First-principles data

| Formula | Space group | System | Method | Remark | Result |
|---|---|---|---|---|---|
| hexagonal AgMo2KC2 | No. 187 | (11-20)-oriented surface, slab thickness = 6.2 Å | DFT-PBEsol | - | computed band gap 0.00 eV |
| tetragonal NiPdCo | No. 107 | (110)-oriented surface, slab thickness = 9.2 Å | DFT-PBEsol | - | density of states within about 0.2 eV of the Fermi level 1.248 states/eV per atom; spin polarisation near the Fermi level -75.07 %; largest spin moment on one atom 1.976 μB |
| rhombohedral YNaS2 | No. 166 | (11-20)-oriented surface, slab thickness = 6.0 Å | BLYP | doubtful: it includes the strain energy of another functional's geometry | surface energy 0.84 J/m2 |
| orthorhombic AlInPAs | No. 25 | neutral interstitial aluminum, 32-atom supercell, referenced to the pure elements | PBE+D3(BJ) | doubtful: it includes the strain energy of another functional's geometry | formation energy 3.50 eV |
| monoclinic Ga2AlInAs2BiSb | No. 6 | - | DFT-PBEsol | - | mean distance from Sb to its 4 nearest neighbours 2.663 Å; mean distance from Bi to its 4 nearest neighbours 2.706 Å |
| orthorhombic WTa | No. 65 | - | DFT-r2SCAN | - | density of states within about 0.2 eV of the Fermi level 0.749 states/eV per atom; mean Fermi velocity 6.452 10⁵ m/s |
| CuAu-ordered In0.5Ga0.5P | No. 115 | - | PET-OMat-S (machine-learned potential) | - | volume 23.6 Å³/atom |
| CuS2 | Pa-3 | (001) surface, 8.7 Å film | SevenNet-l3i5 (machine-learned potential) | - | surface energy 0.13 J/m2 |
| rhombohedral ordered AlP0.2As0.8 | No. 160 | neutral phosphorus monovacancy, 40-atom host supercell | DFT-PBEsol | - | mean outward shift of the defect site's first shell of neighbours -0.177 Å; largest shift of a host atom 0.552 Å |
| monoclinic Ga6Al2PAs7 | No. 8 | - | GFN1-xTB (tight binding) | - | longitudinal speed of sound in a polycrystal 4.556 km/s; transverse speed of sound in a polycrystal 2.525 km/s; elastic Debye temperature 293.6 K |
| trigonal Sn2AuPd | No. 164 | - | DFT-PBEsol | - | density of states within about 0.2 eV of the Fermi level 0.337 states/eV per atom; mean Fermi velocity 9.898 10⁵ m/s |
| rhombohedral Co3RhSi4 | No. 146 | arsenic replacing silicon (next to 6 Co, 1 Rh and 6 Si), site fraction 1/16 | DFT-PBE | - | lattice constant a 6.389 Å; lattice constant c 7.891 Å; mean distance from the doped site to its 13 nearest neighbours 2.640 Å; change in volume per atom 0.954 % |
| monoclinic AlIn2N2As | No. 6 | - | DFT-PBEsol | - | lattice constant a 6.358 Å; lattice constant b 3.542 Å; lattice constant c 9.031 Å; β of the conventional cell 93.36 ° |
| zinc blende AlP | - | gallium replacing aluminum, site fraction 1/16 | DFT-PBEsol | - | lattice constant a 5.469 Å; mean distance from the doped site to its 4 nearest neighbours 2.363 Å; change in volume per atom -0.104 % |
| orthorhombic AlCuRu | No. 69 | neutral copper monovacancy, 24-atom supercell, referenced to the pure elements | DFT-PBE | doubtful: it includes the strain energy of another functional's geometry | formation energy 0.22 eV |
| tetragonal Zr2LaNaO6 | No. 121 | - | DFT-r2SCAN | - | density 5.391 g/cm³; lattice constant a 5.701 Å; mean distance from Zr to its 6 nearest neighbours 2.091 Å |